We ran r2SCAN on Ba2AuN2 [P-1] and found that its lattice constant a is 4.346 Å, its lattice constant b is 7.356 Å and its lattice constant c is 8.211 Å.

When a neutral Pd-on-Zr antisite (next to 5 Ge, 6 Pd and 4 Zr) in ZrPdGe [P21/m] (36-atom cell, from the pure elements) is calculated with HSE06 (remark: doubtful: it includes the strain energy of another functional's geometry), the defect formation energy is 2.17 eV.

We ran HSE12s+SOC on the (110) Zr₂NbIn surface [P4/mmm, #123] (5.0 Å thick film) and found that its work function is 4.18 eV.

We ran r2SCANh on a neutral vacant Cs site (site 1 of 2) in CsC [P31m, #157] (36-atom supercell) and found that its calculated widest gap near the Fermi level is 3.604 eV, its net spin moment of the cell is 1 μB and its largest spin moment on one atom is 0.056 μB.